aqueous reaction with reactants H2O2 and SiF(OH)(SiH3)2 and products H2O and SiF(OH)(SiH3)(OSiH3), undissociated molecules at 1 mol/L in pure water, no explicit solvent by PBE0-D3(BJ)/SMD//B3LYP-D4 (remark: checked against only a few measurements) => Gibbs free energy change for the reaction at 25 °C -520.7 kJ/mol
aqueous reaction HF + H10OSi5 (SMILES O[SiH]1[SiH2][SiH2][SiH2][SiH2]1) → SiHF(OH)(SiH2SiH2SiH2SiH3), undissociated molecules at 1 mol/L in pure water, no explicit solvent by LC-ωPBE-D3(BJ)/SMD//B3LYP-D4 (remark: checked against only a few measurements; the continuum hydrates HF too weakly) => Gibbs free energy change for the reaction at 25 °C -111.5 kJ/mol
aqueous reaction with reactants H2O and SiH(OH)(SiH3)2 and products SiH(OH)2(SiH3) and SiH4, undissociated molecules at 1 mol/L in pure water, no explicit solvent by DLPNO-CCSD(T)/CBS//B3LYP-D4 plus ωB97M-V/SMD solvation (remark: checked against only a few measurements) => Gibbs free energy change for the reaction at 25 °C -104.3 kJ/mol
aqueous reaction with reactants HF and SiH2F(GeH3) and products SiHF2(GeH3) and H2, undissociated molecules at 1 mol/L in pure water, no explicit solvent by DLPNO-CCSD(T)/CBS//B3LYP-D4 plus ωB97M-V/SMD solvation (remark: checked against only a few measurements; the continuum hydrates HF too weakly) => Gibbs free energy change for the reaction at 25 °C -109.0 kJ/mol
reaction of [SiH2(OH)(BH3)]⁻ with HF in water to give [BH4]⁻ and SiH2F(OH), undissociated molecules at 1 mol/L in pure water, no explicit solvent by ωB97M-V/C-PCM//B3LYP-D4 (remark: ωB97M-V favors borates' fluorination far too much, to judge by measurements; continuum solvation is poor at so high a charge) => Gibbs free energy change for the reaction at 25 °C -132.2 kJ/mol
aqueous reaction with reactants H2O2 and Si(OH)3(GeH3) and products H2O and Si(OH)3(OGeH3), undissociated molecules at 1 mol/L in pure water, no explicit solvent by LC-ωPBE-D3(BJ)/SMD//B3LYP-D4 (remark: checked against only a few measurements) => Gibbs free energy change for the reaction at 25 °C -463.4 kJ/mol
aqueous reaction H2O + H16GeSi9 (SMILES [SiH2]1[SiH]2[SiH2][SiH]3[SiH2][SiH]1[SiH2][SiH]([SiH2]2)[GeH2]3) → H18GeOSi9 (SMILES O[SiH]1[SiH2][SiH]2[SiH2][SiH]([GeH3])[SiH2][SiH]([SiH2]1)[SiH2]2), undissociated molecules at 1 mol/L in pure water, no explicit solvent by r2SCAN-D4/SMD//B3LYP-D4 (remark: checked against only a few measurements) => Gibbs free energy change for the reaction at 25 °C -9.1 kJ/mol
HBr + Ge(OH)3(OGe(OH)3) → GeBr(OH)3 + Ge(OH)4 (in water), undissociated molecules at 1 mol/L in pure water, no explicit solvent by PBE0-D3(BJ)/SMD//B3LYP-D4 (remark: checked against only a few measurements) => Gibbs free energy change for the reaction at 25 °C -44.1 kJ/mol
the aqueous reaction NH2OH + Si(OH)4 → Si(OH)3(ONH2) + H2O, undissociated molecules at 1 mol/L in pure water, no explicit solvent by ωB97M-V/SMD//B3LYP-D4 (remark: checked against only a few measurements) => Gibbs free energy change for the reaction at 25 °C 14.0 kJ/mol, electronic energy change of the reaction 3.4 kJ/mol
NH3 + Mo(O)2(OH)(OMo(O)2(OH)) → Mo(O)2(OH)(NH2) + Mo(O)2(OH)2 (in water), undissociated molecules at 1 mol/L in pure water, no explicit solvent by PBE0-D3(BJ)/SMD//B3LYP-D4 (remark: checked against only a few measurements) => Gibbs free energy change for the reaction at 25 °C 1.1 kJ/mol
aqueous reaction with reactants Br2 and InCl2(NH2)(H2O) and products NH2Br and InBrCl2(H2O), undissociated molecules at 1 mol/L in pure water, no explicit solvent by ωB97M-V/C-PCM//B3LYP-D4 (remark: checked against only a few measurements) => Gibbs free energy change for the reaction at 25 °C 0.0 kJ/mol
aqueous reaction with reactants HF and Ge(OH)(GeH3)3 and products H2O and GeF(GeH3)3, undissociated molecules at 1 mol/L in pure water, no explicit solvent by ωB97M-V/SMD//B3LYP-D4 (remark: checked against only a few measurements; the continuum hydrates HF too weakly) => Gibbs free energy change for the reaction at 25 °C -33.4 kJ/mol, electronic energy change of the reaction -41.8 kJ/mol
aqueous reaction with reactants HF and SiH(OH)(GeH3)2 and products SiF(OH)(GeH3)2 and H2, undissociated molecules at 1 mol/L in pure water, no explicit solvent by DLPNO-CCSD(T)/CBS//B3LYP-D4 plus ωB97M-V/SMD solvation (remark: checked against only a few measurements; the continuum hydrates HF too weakly) => Gibbs free energy change for the reaction at 25 °C -106.7 kJ/mol
NH3 + W(O)2(OH)(OW(O)2(OH)) → W(O)2(OH)(NH2) + W(O)2(OH)2 (in water), undissociated molecules at 1 mol/L in pure water, no explicit solvent by DLPNO-CCSD(T)/CBS//B3LYP-D4 plus ωB97M-V/SMD solvation (remark: checked against only a few measurements) => Gibbs free energy change for the reaction at 25 °C 13.4 kJ/mol
aqueous reaction H2O + Si(OH)3(OSi(OH)(OSi(OH)3)2) → Si(OH)4 + Si(OH)3(OSi(OH)2(OSi(OH)3)), undissociated molecules at 1 mol/L in pure water, no explicit solvent by ωB97M-V/C-PCM//B3LYP-D4 (remark: checked against only a few measurements) => Gibbs free energy change for the reaction at 25 °C 18.9 kJ/mol
reaction of H3PO4 with Si(OH)3(CH2SiH3) in aqueous solution to form SiH3(CH3) and Si(OH)3(OP(O)(OH)2), undissociated molecules at 1 mol/L in pure water, no explicit solvent by DLPNO-CCSD(T)/CBS//B3LYP-D4 plus ωB97M-V/SMD solvation (remark: checked against only a few measurements) => Gibbs free energy change for the reaction at 25 °C -90.3 kJ/mol